Calculated properties

Crystal; Symmetry; Case; Functional; Remark; Result
monoclinic Na4SiGeO6; Cm; 1/1 superlattice; DFT-LDA; -; K_0 70 GPa
rhombohedral MgZr2; R-3m; -; MS-B86bl; -; DOS within ~0.4 eV of E_F 0.818 states/eV per atom
triclinic Ag2SnAsS4; P1; -; r²SCAN; -; "ρ 5.279 g/cc; mean nearest-neighbour distance 2.428 Å; unit-cell parameter a 4.036 Å; b 6.525 Å; unit-cell parameter c 6.730 Å; mean nearest-neighbour (NN) distance of sulfur for a coordination number of 6 2.799 Å"
tetragonal TiNbAl2; P4/mmm; 3/3 superlattice; PET-OMat-S (machine-learned potential); -; "arithmetic mean of the Voigt and Reuss shear moduli 51.53 GPa; VRH-averaged elastic modulus E 136.1 GPa; C11 242.8 GPa; C12 49.63 GPa; C13 98.78 GPa; C33 160.6 GPa"
tetragonal Zr2Mn2Co2SnPb; P-4m2; 1/1 superlattice; r²SCAN; "not the ground state; doubtful: the cells may be in different spin or electronic states, so their differences needn't come from the stated change"; theoretical bandgap 0.00 eV
orthorhombic Al2SeS; Cmme; 2/2 superlattice; r²SCAN; -; ΔH_f -0.71 eV per atom
tetragonal CoCuAuNi2; P4mm; 1/1 superlattice; GGA-PBEsol; -; mean atomic volume 12.0 Å³/atom
Cs2LuScTe4; R-3m; 1 + 1 superlattice; HSE; -; theoretical bandgap 1.78 eV
hexagonal FrZnAs; P-6m2; -; r²SCAN; -; ΔH_f -0.51 eV per atom
orthorhombic ScInN2; Cmmm; 1/1 superlattice; r²SCAN; -; "onset of the high-absorption region (α ≥ 10/μm) 3.413 eV; reflectance R at λ = 589 nm 19.98 %; real part of the complex refractive index at 589 nm 2.617; imaginary part of the refractive index at 589 nm 0.000; real part of the complex refractive index at 193 nm 2.062; imaginary part of the refractive index at 193 nm 2.096"
Cr2Co; Fd-3m; -; PET-OMat-S (machine-learned potential); -; ΔH_f 0.28 eV per atom
tetragonal W4RuRhAg2; P4/mmm; 1/1 superlattice; v2-sregTM; -; DOS within ~0.4 eV of E_F 0.769 states/eV per atom